Simulation summary

1. amorphous In-Ga-Zn oxide (In:Ga:Zn = 1:4:1), hydroxyl's O at interstitial H (charge +1): r2SCAN meta-GGA (remark: such values missed their lab check; a learned potential made the glass; some sites include a lasting rearrangement of the glass) size of the quadrupole coupling C_Q of ¹⁷O (mean over the 6 sites where it's bonded to 1 In and 1 Ga) 6.99 MHz, size of the quadrupole coupling C_Q of ¹⁷O (mean over the 3 sites where it's bonded to 1 In and 2 Ga) 3.83 MHz, size of the quadrupole coupling C_Q of ¹⁷O (mean over the 4 sites where it's bonded to 1 In, 1 Ga and 1 Zn) 5.26 MHz
2. InAlP2 (P-4m2), nickel substitutional on aluminum, with the pure elements as reservoirs: HSE06 hybrid DFT (remark: a hybrid suits this metal reservoir poorly; not checked against measurements) formation energy with Fermi level in mid gap 1.48 eV, most stable charge with Fermi level in mid gap -1 e, formation energy with Fermi level at valence band top (charge 0) 2.34 eV, formation energy with Fermi level at valence band top (charge -1) 2.61 eV, formation energy with Fermi level at valence band top (charge -2) 4.38 eV
3. AlN, zirconium substitutional on aluminum next to an aluminum monovacancy, charge +1, spin 3/2, about Cs symmetry, nucleus: Al with 4 N at 1.88 to 1.89 Å, 1.89 Å from the atom with the most spin, mean of 2 alike: PBEsol on HSE06 geometries (remark: the ground state is unsure; the isotropic part lacks core polarization) isotropic ²⁷Al hyperfine coupling a -7.36 MHz, axial ²⁷Al hyperfine coupling b (A∥ = a + 2b) 0.43 MHz
4. m-HfO2, sulfur substitutional on oxygen next to a tungsten substitutional on hafnium, charge +1, spin 1/2, on the O site with 4 Hf at a mean 2.20 Å, about C1 symmetry: PBEsol on HSE06 geometries net spin on all the Hf atoms 0.07 electrons, net spin on all the O atoms 0.22 electrons, net spin on all the S atoms 0.04 electrons, net spin on all the W atoms 0.66 electrons
5. amorphous oxide of Ga and Zn in the atomic ratio 1:1, O atom (neighbours Ga at 1.80 Å (which has 4 O), Zn at 1.95 Å (4 O), Zn at 1.98 Å (4 O); 3.4 Å from the defect) at an O vacancy (charge 0; the missing O was bonded to 2 Ga and 1 Zn; nearest metals Ga at 1.5 Å, Ga at 1.7 Å, Zn at 2.5 Å, Ga at 3.5 Å and Ga at 3.8 Å), 1 eV broadening, energy scale calibrated to ZnO's measured peak: LAK with a full core hole on r2SCAN geometries (remark: such values missed their lab check; a learned potential made the glass) onset of the O K-edge absorption (where the cross-section reaches 0.25 Mb) 531.83 eV, centroid of the O K-edge absorption (over 528 to 548 eV) 538.62 eV, peak energy of the O K-edge absorption (1st of 4 peaks) 533.3 eV, peak energy of the O K-edge absorption (2nd of 4 peaks) 536.6 eV, peak energy of the O K-edge absorption (3rd of 4 peaks) 543.5 eV, peak energy of the O K-edge absorption (4th of 4 peaks) 546.8 eV
6. ZnS (P6_3mc), wurtzite structure, in tension along [10-10], other stresses relaxed: DFT (PBEsol) (remark: not checked against measurements) engineering tensile strain at the peak stress 16.9 %
7. bare hexagonal La2O3(0001), surface O atom (bonded to 3 La, and to Hf of the adsorbate; 0.4 Å above the adsorbate-free surface's top heavy atom) beside intact adsorbed HfCl4, coverage 0.83 per nm²: r2SCAN ΔSCF on r2SCAN+rVV10 geometries (remark: its lab check passed, but had no case like this; the substrate's O line converged slowly) initial-state part of the O 1s shift (relative to the substrate's own line) 1.57 eV
8. NbN (P-6m2), F trapped at a vacancy of Nb: r2SCAN+rVV10 on rescaled r2SCAN geometries (remark: not checked against measurements) log10 of the vacancies per host atom needed to trap half of the F (100 °C) -38.9, log10 of the vacancies per host atom needed to trap half of the F (400 °C) -22.0, log10 of the vacancies per host atom needed to trap half of the F (800 °C) -14.2